DFT results

Cs2H2SSe in P-1 was studied in MS-B86bl, where its hole effective mass m_h* harmonically averaged over directions equals 1.626 m₀. Within PBEsol+D3(BJ), Cs2BaCd2Te4 in C2/m (remark: doubtful) is found to have a hole effective mass m_h* harmonically averaged over directions of 0.736 m₀. PbGe3Sn8S8Te2Se2 in Cm was studied in DFT (PBEsol) (remark: doubtful: the gap is so narrow that the bands may be inverted), where its hole effective mass m_h* harmonically averaged over directions equals 0.229 m₀. SiO2 in Ibam was studied in DFT (PBEsol) (remark: doubtful), where its hole effective mass m_h* harmonically averaged over directions equals 3.299 m₀. BaInTaO5 in C2/c was studied in r2SCAN+D3(BJ)-ATM, where its hole effective mass m_h* harmonically averaged over directions equals 3.562 m₀. Within DFT (PBEsol), Ac2Cd2AsPO2 in Imma is found to have a hole effective mass m_h* harmonically averaged over directions of 0.274 m₀ and a ΔH_mix relative to AcCdPO (P4/nmm) and AcCdAsO (P4/nmm) of 1.633 meV per atom. Within TASK, Al3As2Sb in Pmn21 is found to have a hole effective mass m_h* harmonically averaged over directions of 0.316 m₀. FrCuO in Cmcm was studied in r2SCAN+D4, where its hole effective mass m_h* harmonically averaged over directions equals 0.771 m₀.